Simulation summary

With HISS, we obtain for substitutional N on the O site in amorphous In-Zn-O (In:Zn = 1:2) (at an O site with original Zn–O bond lengths of 1.86, 1.90 and 1.90 Å) (remark: a learned potential made the glass; not checked against measurements, and a related check on crystals missed; a single hole may be bound too weakly; one site in one model) a transition level below conduction band (+1/0) of 1.09 eV, a transition level below conduction band (0/-1) of 0.54 eV, a transition level above valence band (+1/0) of 2.03 eV and a transition level above valence band (0/-1) of 2.59 eV. With HISS, we obtain for nitrogen substituting for oxygen in amorphous InGaZnO4 with a low density of 5.53 g/cm³ (nearest neighbors of the original O atom: Ga (1.86 Å), Zn (1.94 Å), In (2.32 Å), In (2.40 Å)) (remark: a learned potential made the glass; not checked against measurements, and a related check on crystals missed; a single hole may be bound too weakly; one site in one model) a transition level below conduction band (+1/0) of 1.65 eV, a transition level below conduction band (0/-1) of 1.34 eV, a transition level above valence band (+1/0) of 1.84 eV and a transition level above valence band (0/-1) of 2.16 eV. Calculations on amorphous indium gallium oxide (In:Ga = 2:1 in atomic ratio) with interstitial oxygen (site that forms a peroxide in charge state 0, with one O bonded to In at 2.26 and 2.35 Å and the other to Ga at 1.93 Å and In at 2.21 and 2.40 Å) with HSE06 hybrid DFT (remark: a learned potential made the glass; not checked against measurements, and a related check on crystals missed; a single hole may be bound too weakly; one site in one model) yield a transition level below conduction band (0/-1) of 1.05 eV and a transition level above valence band (0/-1) of 1.52 eV. With HSE06 hybrid DFT, we obtain for N on O's site in amorphous In-Ga-Zn oxide (In:Ga:Zn = 2:2:1) (mean over 4 sites with 1 In + 2 Ga around the replaced O) (remark: a learned potential made the glass; not checked against measurements, and a related check on crystals missed; the RPA puts such levels lower in energy) a transition level below conduction band (+1/-1) of 0.93 eV. Calculations on amorphous indium zinc oxide (In:Zn = 2:1 in atomic ratio) with interstitial oxygen (mean value over the sites) with HSE06 (relaxed in HSE06) (remark: a learned potential made the glass; not checked against measurements, and a related check on crystals missed) yield a transition level below conduction band (0/-1) of 0.18 eV, a transition level below conduction band (-1/-2) of 1.00 eV, a transition level above valence band (0/-2) of 1.41 eV, a transition level above valence band (0/-1) of 1.81 eV and a transition level above valence band (-1/-2) of 0.99 eV. Calculations on substitutional Cl on the O site in amorphous Ga-Zn-O (Ga:Zn = 1:5) (mean value over the sites) with HISS (remark: a learned potential made the glass; not checked against measurements; some of its traps are shallow in r2SCAN, and may ionise in a larger cell) yield a transition level below conduction band (+1/-1) of 0.06 eV. With rev-vdW-DF2, we obtain for the Sc adatom defect in free-standing monolayer h-BN (remark: the conduction band edge is a weakly bound state; such values missed their lab check) a transition level below conduction band (+2/+1) of 5.82 eV and a transition level below conduction band (+1/0) of 2.66 eV. Calculations on Cl on O's site in amorphous In-Ga-Zn oxide (In:Ga:Zn = 1:2:1) (at an O site originally bonded to Ga at 1.85 Å, Zn at 1.94 Å, In at 2.27 Å) with r2SCAN meta-GGA (remark: a learned potential made the glass; not checked against measurements; one site in one model; in a larger cell the conduction band may take its electrons) yield a transition level below conduction band (+1/-1) of -0.88 eV. With HISS, we obtain for F on O's site in amorphous In-Ga-Zn oxide (In:Ga:Zn = 10:1:1) (at an O site originally bonded to In at 2.07 Å, In at 2.10 Å, In at 2.16 Å) (remark: a learned potential made the glass; not checked against measurements; one site in one model; the ion has left its site, so it's more like an interstitial near a neutral vacancy) a transition level below conduction band (+1/-1) of -0.89 eV. With HISS, we obtain for nitrogen substituting for oxygen in amorphous Ga2O3 (at an O site with original Ga–O bond lengths of 1.82, 1.87 and 2.16 Å) (remark: a learned potential made the glass; not checked against measurements, and a related check on crystals missed; one site in one model) a transition level below conduction band (+1/-1) of 1.96 eV and a transition level above valence band (+1/-1) of 2.52 eV. Calculations on F on O's site in amorphous In-Ga-Zn oxide (In:Ga:Zn = 1:1:4) (mean over sites) with HISS (remark: a learned potential made the glass; not checked against measurements; some of its traps are shallow in r2SCAN, and may ionise in a larger cell) yield a transition level below conduction band (+1/-1) of -0.49 eV. With HSE06 (relaxed in HSE06), we obtain for one N atom replacing one O atom in amorphous In-Ga-Zn oxide (In:Ga:Zn atomic ratio 1:1:2) (parent site O, CN = 4: Zn (1.97 Å), In (2.12, 2.17, 2.30 Å)) (remark: a learned potential made the glass; not checked against measurements, and a related check on crystals missed; one site in one model) a transition level below conduction band (+1/0) of 0.85 eV, a transition level below conduction band (0/-1) of 1.14 eV, a transition level above valence band (+1/-1) of 1.51 eV, a transition level above valence band (+1/0) of 1.66 eV and a transition level above valence band (0/-1) of 1.36 eV. With r2SCAN meta-GGA, we obtain for one N atom replacing one O atom in amorphous In-Ga-Zn oxide (In:Ga:Zn atomic ratio 2:1:3) (O site with Ga–O = 1.89 Å and In–O = 2.09, 2.19 Å before defect formation) (remark: a learned potential made the glass; not checked against measurements, and a related check on crystals missed; the RPA puts such levels lower in energy; one site in one model; may include the glass's own relaxation) a transition level below conduction band (+1/-1) of 0.17 eV. Calculations on nitrogen substituting for oxygen in amorphous In2O3 (at an O site with original In–O bond lengths of 2.10, 2.18, 2.21 and 2.22 Å) with HISS (remark: a learned potential made the glass; not checked against measurements, and a related check on crystals missed; a single hole may be bound too weakly; one site in one model) yield a transition level below conduction band (+1/0) of 0.36 eV, a transition level below conduction band (0/-1) of 0.70 eV, a transition level above valence band (+1/0) of 2.50 eV and a transition level above valence band (0/-1) of 2.15 eV. With HSE06 (relaxed in HSE06), we obtain for amorphous indium gallium oxide (In:Ga = 1:2 in atomic ratio) with interstitial oxygen (at a site where it rests at charge 0 as a peroxide ion, with O bonded to Ga at 1.95 Å, In at 2.31 Å, In at 2.54 Å, and O bonded to In at 2.19 Å, In at 2.22 Å, In at 2.49 Å) (remark: a learned potential made the glass; not checked against measurements, and a related check on crystals missed; the RPA puts such levels lower in energy; one site in one model) a transition level below conduction band (0/-2) of 1.44 eV. Calculations on substitutional N on the O site in amorphous In-Zn-O (In:Zn = 1:5) (at an O site with original Zn–O bond lengths of 1.96, 1.99, 2.01 and 2.09 Å) with DD-PBE0 (remark: a learned potential made the glass; not checked against measurements, and a related check on crystals missed; a single hole may be bound too weakly; one site in one model) yield a transition level below conduction band (+1/0) of 0.67 eV, a transition level below conduction band (0/-1) of 1.02 eV, a transition level above valence band (+1/0) of 2.16 eV and a transition level above valence band (0/-1) of 1.81 eV. With HSE06 (relaxed in HSE06), we obtain for one N atom replacing one O atom in amorphous In-Ga-Zn oxide (In:Ga:Zn atomic ratio 5:1:6) (original local environment of the O site: 2 In at 2.03 and 2.09 Å, 2 Zn at 2.05 and 2.44 Å) (remark: a learned potential made the glass; not checked against measurements, and a related check on crystals missed; one site in one model) a transition level below conduction band (+1/0) of 0.15 eV, a transition level below conduction band (0/-1) of 0.52 eV, a transition level above valence band (+1/-1) of 1.92 eV, a transition level above valence band (+1/0) of 2.10 eV and a transition level above valence band (0/-1) of 1.74 eV. With HISS, we obtain for one F atom replacing one O atom in amorphous In-Ga-Zn oxide (In:Ga:Zn atomic ratio 2:3:1) (at an O site originally bonded to Ga at 1.86 Å, In at 2.05 Å, Ga at 2.23 Å) (remark: a learned potential made the glass; not checked against measurements; one site in one model; may include the glass's own relaxation) a transition level below conduction band (+1/-1) of 0.23 eV. With HISS, we obtain for oxygen vacancy (V_O) in amorphous indium gallium zinc oxide with In:Ga:Zn = 2:1:1 (S6 (171-atom structural model)) (remark: a learned potential made the glass; not checked against measurements) a transition level below conduction band (+2/0, between each charge's most stable site) of -0.13 eV. With DD-PBE0, we obtain for an interstitial O2 molecule in amorphous In-Ga-Zn oxide (In:Ga:Zn = 1:4:1) (at a site beside a void where it rests at charge 0 as a triplet O2 molecule, with O bonded to Zn at 2.44 Å, and O bonded to no metal) (remark: a learned potential made the glass; not checked against measurements, and a related check on crystals missed; one site in one model) a transition level below conduction band (0/-2) of 1.44 eV, a transition level below conduction band (0/-1) of 1.13 eV and a transition level below conduction band (-1/-2) of 1.76 eV. With HSE06 (relaxed in HSE06), we obtain for substitutional F on the O site in amorphous Ga-Zn-O (Ga:Zn = 1:1) (at the oxygen site bound to gallium at 1.84 and 1.86 Å and to zinc at 1.94 Å before defect formation) (remark: a learned potential made the glass; not checked against measurements; one site in one model) a transition level below conduction band (+1/-1) of -0.34 eV. With HISS, we obtain for the peroxide state of self-trapped holes (charge +2) in amorphous Ga-Zn oxide with cation ratio Ga:Zn = 5:1 (on atoms within a few Å of an O site at the top of the valence band, originally bonded to Ga at 1.75 Å, Ga at 1.79 Å) (remark: a learned potential made the glass; not checked against measurements, and a related check on crystals missed; one site in one model) a transition level below conduction band (+2/0) of 3.00 eV and a transition level above valence band (+2/0) of 1.38 eV. Calculations on interstitial O2 in amorphous In-Ga-O (In:Ga = 1:1) (site beside a cavity, triplet O2 when q = 0, no metal–O bond at either end) with HISS (remark: a learned potential made the glass; not checked against measurements, and a related check on crystals missed; one site in one model; includes a lasting rearrangement of the glass) yield a transition level below conduction band (0/-2) of 1.14 eV and a transition level below conduction band (-1/-2) of 1.40 eV. Calculations on interstitial O in a non-crystalline In-Ga-Zn mixed oxide (In:Ga:Zn = 3:2:1 by moles of metal) (site that forms a peroxide in charge state 0, with O–In bond lengths of 2.13 and 2.27 Å for one O and 2.23, 2.25 and 2.34 Å for the other) with r2SCAN meta-GGA (remark: a learned potential made the glass; not checked against measurements, and a related check on crystals missed; the RPA puts such levels lower in energy; one site in one model) yield a transition level below conduction band (0/-2) of 0.83 eV. Calculations on substitutional N on the O site in amorphous Ga-Zn-O (Ga:Zn = 1:2) (O site with Ga–O = 1.82 Å and Zn–O = 1.92, 1.99 Å before defect formation) with HSE06 (relaxed in HSE06) (remark: a learned potential made the glass; not checked against measurements, and a related check on crystals missed; the RPA puts such levels lower in energy; one site in one model) yield a transition level below conduction band (+1/-1) of 1.36 eV. With HISS, we obtain for one N atom replacing one O atom in amorphous In-Ga-Zn oxide (In:Ga:Zn atomic ratio 3:1:2) (mean value over the sites) (remark: a learned potential made the glass; not checked against measurements, and a related check on crystals missed; a single hole may be bound too weakly) a transition level below conduction band (+1/0) of 1.03 eV, a transition level below conduction band (0/-1) of 0.87 eV, a transition level above valence band (+1/0) of 2.04 eV and a transition level above valence band (0/-1) of 2.21 eV.